Calculated properties

## SnWO5 [Pmn21], uniaxial [100] strain of +1.5%
DFT (PBE) results
lattice constant a: 3.874 Å
lattice constant b: 3.892 Å
lattice constant c: 13.53 Å
density: 6.227 g/cm³
mean distance to the nearest neighbour: 1.901 Å
shortest distance from Sn to its first shell of neighbours: 1.952 Å

## SnSi5Ge6 [C2], (010) plane strained biaxially by -1%
DFT (PBEsol) results
lattice constant a: 12.45 Å
lattice constant b: 5.668 Å
lattice constant c: 7.891 Å
density: 4.367 g/cm³
mean distance to the nearest neighbour: 2.403 Å
shortest distance from Si to its first shell of neighbours: 2.382 Å

## GeSe, sheet
DFT (PBE) results
lattice constant a: 3.976 Å
mean distance to the nearest neighbour: 2.542 Å
height between the outermost atoms: 2.609 Å
shortest distance from Se to its first shell of neighbours: 2.542 Å
longest distance from Se to its first shell of neighbours: 2.664 Å

## BaSr2V2O8 [R-3m]
PBE+U results
lattice constant a: 5.756 Å
lattice constant c: 20.61 Å

## HfVO4 [P4/mmm]
DFT (r2SCAN) results
lattice constant a: 3.464 Å
lattice constant c: 4.878 Å
density: 8.323 g/cm³
mean distance to the nearest neighbour: 2.099 Å

## ordered Ba0.5Ca0.5Hf0.5Ti0.5O3 [I-4], (001) plane strained biaxially by -1.5%
DFT (LDA) results
lattice constant a: 5.469 Å
lattice constant c: 8.119 Å
density: 6.834 g/cm³
mean distance to the nearest neighbour: 2.076 Å
shortest distance from Ti to its first shell of neighbours: 1.929 Å
longest distance from Ti to its first shell of neighbours: 1.990 Å

## In6AlAs5Sb2 [Cm], uniaxial [010] strain of +1%
DFT (PBEsol) results
lattice constant a: 14.44 Å
lattice constant b: 4.394 Å
lattice constant c: 12.96 Å
density: 5.412 g/cm³
mean distance to the nearest neighbour: 2.619 Å
shortest distance from Sb to its first shell of neighbours: 2.670 Å

## ordered AlP0.5As0.5 [P3m1], uniaxial [0001] strain of -1%
DFT (PBEsol) results
lattice constant a: 3.942 Å
lattice constant c: 6.395 Å
density: 3.084 g/cm³
mean distance to the nearest neighbour: 2.388 Å
shortest distance from Al to its first shell of neighbours: 2.366 Å
longest distance from Al to its first shell of neighbours: 2.451 Å